DFT results

Calculations on monoclinic CoCuAl in P2$_1$/m with LDA yield a DOS within ~0.4 eV of E$_F$ of 0.913 states/eV per atom, a spin polarisation near the Fermi level of -54.48 % and a largest on-site spin moment of 1.225 μB.
Calculations on trigonal NaBa$_3$Ta$_2$O$_9$ in P$\bar{3}$m1 with r2SCAN yield a DOS within ~0.4 eV of E$_F$ of 0.641 states/eV per atom.
Calculations on the cubic TiIrCuAl(110) surface in F$\bar{4}$3m (4.3-Å-thick slab) with r2SCAN+D3(BJ)-ATM yield a DOS within ~0.2 eV of E$_F$ of 1.162 states/eV per atom.
Calculations on the orthorhombic SrGaBi(110) surface in Pnma (8.4-Å-thick slab) with rev-vdW-DF2 yield a work function of 3.6 eV.